NaIO3 in P6_3 was studied in r2SCAN, where its distance to the next valence band equals 0.03 eV. Ca2HgF6 in Immm was studied in r2SCAN, where its distance to the next valence band equals 0.08 eV. C16H12N4S2 in P-1 was studied in r2SCAN+rVV10, where its distance to the next valence band equals 0.00 eV. Cs6Br5Cl in C2/m was studied in r2SCAN+rVV10, where its distance to the next valence band equals 0.00 eV. Zn4B6O13 in I-43m was studied in r2SCAN, where its distance to the next valence band equals 0.00 eV. C8H10N2O3 in Cc was studied in r2SCAN+rVV10, where its distance to the next valence band equals 0.00 eV. Ba3YAs3 in P2_1/c was studied in r2SCAN+rVV10, where its distance to the next valence band equals 0.00 eV. Within r2SCAN+rVV10, K2LaPrS4 in P2/m is found to have a distance to the next valence band of 0.00 eV. Within r2SCAN, Y6MgSi2S14 in P3 is found to have a distance to the next valence band of 0.00 eV. InGaHfCl6 in P312 was studied in r2SCAN+rVV10, where its distance to the next valence band equals 0.36 eV. Within r2SCAN, Y3AgGeS7 in P6_3 is found to have a distance to the next valence band of 0.00 eV. Within r2SCAN+rVV10, AsCl3 in P212121 is found to have a distance to the next valence band of 0.00 eV. C7H7Cl5Ru in P-1 was studied in r2SCAN+rVV10, where its distance to the next valence band equals 0.06 eV. Within r2SCAN, KBePO4 in Pna2_1 is found to have a distance to the next valence band of 0.06 eV. Within r2SCAN+rVV10, Pd3P2Se6S2 in P-3m1 is found to have a distance to the next valence band of 0.00 eV. BaSrH3Br in P3m1 was studied in r2SCAN, where its distance to the next valence band equals 2.45 eV. Bi4NbO8Br in Pbcn was studied in r2SCAN, where its distance to the next valence band equals 0.00 eV. Within r2SCAN+rVV10, KLiBe2Cl6 in R-3 is found to have a distance to the next valence band of 0.00 eV. Within r2SCAN+U, Li2CoAlO4 in C2/m is found to have a distance to the next valence band of 0.23 eV. Within r2SCAN+rVV10, (NF4)(BF4) in Pbcm is found to have a distance to the next valence band of 0.00 eV. Within r2SCAN, BaC2 in C2/c is found to have a distance to the next valence band of 0.04 eV. Rb3PrTb2Se6 in C2/m was studied in r2SCAN+rVV10, where its distance to the next valence band equals 0.00 eV. Within r2SCAN+rVV10, TlBeSbCl6 in P3 is found to have a distance to the next valence band of 0.12 eV. Tb3Au3Sb4 in I-43d was studied in r2SCAN, where its distance to the next valence band equals 0.00 eV. Within r2SCAN, BaWN3 in P1 is found to have a distance to the next valence band of 0.51 eV. Within r2SCAN, BaAs2O6 in P-31m is found to have a distance to the next valence band of 0.07 eV. Within r2SCAN, Li2ZnSnSe4 in Pc is found to have a distance to the next valence band of 0.02 eV. Na2MgSi in P6_3/mmc was studied in r2SCAN, where its distance to the next valence band equals 0.00 eV. Cs2MgZn2S4 in C2/m was studied in r2SCAN+rVV10, where its distance to the next valence band equals 0.00 eV. Er2SiO4S in Cmce was studied in r2SCAN, where its distance to the next valence band equals 0.14 eV. SrAs2O6 in C2/c was studied in r2SCAN, where its distance to the next valence band equals 0.49 eV. AgAuSe4 in P2/c was studied in r2SCAN, where its distance to the next valence band equals 0.00 eV.